Computed values

crystal & space group & case & theory & remark & result \\
\hline
Ag4 O5 Te1 & I4/m, No. 87 & - & GGA-PBEsol & - & bulk modulus B$_{0}$ 94 GPa \\
Y4AgIn & P4/mmm & (110) surface, 10.0 Å film & LDA & - & N(E) within ~0.2 eV of E$_{F}$ 1.320 states/eV per atom \\
Fe8 Si1 & I4/mmm, No. 139 & (110) surface plane, 10.3 Å film & HSE & doubtful: it includes the strain energy of another functional's geometry & surface energy per unit area -0.48 J/m^2 \\
ordered Sc$_{0.5}$In$_{0.125}$Ga$_{0.375}$N & P3m1, No. 156 & neutral N vacancy (V$_\text{N}$) (site 3 of 8), 48-atom cell & r²SCAN & - & average outward breathing displacement of the defect's nearest neighbours 0.029 Å; largest atomic shift in the host crystal 0.044 Å \\
K4RuN6O12 & R-3 & neutral O vacancy (4-fold site), 46-atom cell, from the pure elements & HSE & doubtful: it includes the strain energy of another functional's geometry & E$_{form}$ 2.51 eV \\
La2Ni2GeSi & P4mm & In substituting for Si, 1 in 4 & HSE & - & N(E) within ~0.4 eV of E$_{F}$ 0.529 states/eV per atom \\
Co3Ni2ZnSi9 & C2/c & far pair & HSE & doubtful: it includes the strain energy of another functional's geometry & E(pair) − E(isolated defects) 0.125 eV \\
Ge2 Rh1 Y1 Zn1 & I$\bar{4}$m2, No. 119 & - & r²SCAN+rVV10 & - & ΔE$_{f}$ -0.72 eV atom⁻¹ \\